Simulation summary

Crystal & Symmetry & Case & Functional & Remark & Result & experimental value \\
\hline
Al$_{2}$InB$_{3}$Sb$_{5}$As & #1 & - & WC & doubtful: it includes the strain energy of another functional's geometry & mixing energy relative to Al$_{2}$InB$_{3}$Sb$_{6}$ and Al$_{2}$InB$_{3}$As$_{6}$ in the Cm structure -38.26 meV/atom & - \\
Pd4Se3S5 & R3 & - & WC & - & electronic density of states near the Fermi level (within about 0.4 eV) 0.562 states/eV per atom & - \\
cadmium oxide & #136 & (100) face, 12.2 Å film & PBE+D3 & doubtful: it includes the strain energy of another functional's geometry & E$_{surf}$ 0.81 J/m² & CdO (Fm-3m): mean surface energy 0.5 J/m² (rough surface enthalpy from heat of dissolution of powder, heat of solution calorimetry) \\
protactinium diantimonide & #129 & (100) face, 10.7 Å film & DFT-r2SCAN & - & average distance from each atom to its closest neighbor 3.073 Å; extent of the slab's atomic coordinates along the surface normal 9.084 Å; min. internuclear distance 3.002 Å & - \\